{"formula": "w-BN", "sg": "#186", "case": "(101̄0) facet, 6.6 Å film", "xc": "non-SCC DFTB+LJ (tight binding)", "surface energy [J/m2]": -2.0}
{"formula": "orthorhombic Hf1 Si4 Ti1", "sg": "#38", "case": "(010) facet, 7.2 Å film", "xc": "PBE", "remark": "doubtful: it includes the strain energy of another functional's geometry", "surface energy [J/m2]": 1.9}
{"formula": "monoclinic Ag1 Au3 Pd2", "sg": "#12", "case": "(100) facet, 11.6 Å film", "xc": "r2SCAN", "surface energy [J/m2]": 1.1}
{"formula": "corundum-type In2O3", "sg": "R-3c", "case": "(0001) surface, 7.2 Å film", "xc": "LDA", "surface energy [J/m2]": 1.3}
{"formula": "chalcopyrite CuGaSe₂", "sg": "#122", "case": "(110) facet, 5.9 Å film", "xc": "PBE", "remark": "doubtful: it includes the strain energy of another functional's geometry", "surface energy [J/m2]": 0.3}
{"formula": "delta-WN", "case": "(112̄0) facet, 5.7 Å film", "xc": "PBE", "surface energy [J/m2]": 1.7}
{"formula": "hexagonal Pb1 Se2 Ta1", "sg": "#187", "case": "(112̄0) facet, 7.0 Å film", "xc": "PBE", "surface energy [J/m2]": 0.8}
{"formula": "orthorhombic Cu₂GeSe₃", "case": "(010) facet, 17.8 Å film", "xc": "LDA", "remark": "doubtful: it includes the strain energy of another functional's geometry", "surface energy [J/m2]": 0.4}
{"formula": "cubic TaC", "case": "(110) facet, 11.0 Å film", "experiment": "TaC (phase not stated): mean surface energy = 1.29 J/m² (1373 K)", "xc": "PET-MAD-S 1.6 (machine-learned potential)", "surface energy [J/m2]": 3.6}
{"formula": "monoclinic Al3 As4 In1", "sg": "#8", "case": "(010) facet, 8.2 Å film", "xc": "MACE-MPA-0 (machine-learned potential)", "surface energy [J/m2]": 0.6}
{"formula": "tetragonal Al1 As2 Ga1", "sg": "#115", "case": "(100) facet, 10.2 Å film", "xc": "LDA", "remark": "doubtful: it includes the strain energy of another functional's geometry", "surface energy [J/m2]": 0.9}
{"formula": "galena (PbS)", "sg": "#225", "case": "(110) facet, 6.3 Å film", "xc": "PET-OMAD-S (machine-learned potential)", "surface energy [J/m2]": 0.7}
{"formula": "orthorhombic Ga1 Nb2 Rh1", "sg": "#47", "case": "(110) facet, 11.6 Å film", "xc": "PBE", "remark": "doubtful: it includes the strain energy of another functional's geometry", "surface energy [J/m2]": 1.7}
{"formula": "cubic Fe1 Hf1 Se1", "sg": "#216", "case": "(110) facet, 8.1 Å film", "xc": "PBE", "remark": "doubtful", "surface energy [J/m2]": 1.3}
{"formula": "Sc4AlN5", "sg": "C2/m", "case": "(100) surface, 4.5 Å film", "xc": "PBE", "surface energy [J/m2]": 3.4}
{"formula": "monoclinic Ge1 Hf1 O4", "sg": "#13", "case": "(001) facet, 9.9 Å film", "xc": "PBE", "remark": "doubtful: it includes the strain energy of another functional's geometry", "surface energy [J/m2]": 1.0}